At the r2SCAN+rVV10 level, the (010) surface of Mg2ZnSeS2 (space group Cmc21) shows a surface energy per unit area of 0.64 J/m2. According to r2SCAN, the (1 2 1) face of RuNiSc (space group Imma) (ISPIN = 1) has a surface energy per unit area of 2.26 J/m2. At the r2SCAN+rVV10 level, the (112̄0) face of MnZnTe₂ (space group R3m) shows a surface energy per unit area of 0.47 J/m2. According to r2SCAN, the (1 1 0) face of pyrochlore Hf₂Y₂O₇ (space group Fd3̄m) has a surface energy per unit area of 1.25 J/m2. At the r2SCAN level, the (2 0 1) face of Co₃B (space group Pnma) shows a surface energy per unit area of 2.62 J/m2. According to PBEsol, the (1 1 0) face of MgY₂Ge₂ (space group P4/mbm) has a surface energy per unit area of 1.44 J/m2. According to r2SCAN, the (0 0 1) face of CoHf₃ (space group Cmcm) has a surface energy per unit area of 2.04 J/m2. According to r2SCAN, the (1 0 0) face of La₃PBr₃ (space group I4₁32) has a surface energy per unit area of 0.47 J/m2. According to r2SCAN, the (2 0 1) face of BeSr₂Si₂O₇ (space group P4̄2₁m) has a surface energy per unit area of 0.99 J/m2. At the r2SCAN+rVV10 level, the (1 1 0) face of Zr₃Y₂Si₄ (space group P2₁/c) shows a surface energy per unit area of 1.95 J/m2. At the r2SCAN level, the (0001) face of SnGaO₂ (space group R3̄m) shows a surface energy per unit area of 0.31 J/m2. According to r2SCAN+rVV10, the (1̄ 1 3) face of Li₃Sb₁₇S₂₇ (space group P1) has a surface energy per unit area of 0.34 J/m2.